Computed values

crystal  case  method  remark  result
α-quartz silica  O_i–Ge_Si, +1 charge state, S = 1/2, symmetry close to C1  PBEsol on HSE06 geometries  -  total spin population on the Ge atoms 0.00 electrons; total spin population on the O atoms 1.00 electrons; total spin population on the Si atoms 0.00 electrons
alpha-quartz germania  V_Ge defect, -3 charge state, S = 1/2, symmetry close to C1  PBEsol on HSE06 geometries  this charge is never the stable one; another electronic state than HSE06's  total spin population on the Ge atoms -0.01 electrons; total spin population on the O atoms 1.01 electrons
zinc-blende Si0.5Ge0.5  V_Ge defect, ordered alloy, charge state -3, S = 1/2, approximately C_2v symmetry  DD-PBE0 on HSE06 geometries  a lower, rearranged state exists; the state is in doubt  total spin population on the Ge atoms 0.39 electrons; total spin population on the Si atoms 0.61 electrons